{"formula": "orthorhombic BeSrBaAs₂", "sg": "No. 36", "xc": "DFT-PBEsol", "remark": "without LO-TO splitting", "ω_max(Γ) [cm-1]": 503}
{"formula": "Cr2FeAl", "sg": "Pmmm", "case": "+2.4% biaxial strain in the (001) plane, other dimensions held", "xc": "PET-OMat-S (machine-learned potential)", "remark": "without LO-TO splitting", "ω_max(Γ) [cm-1]": 397}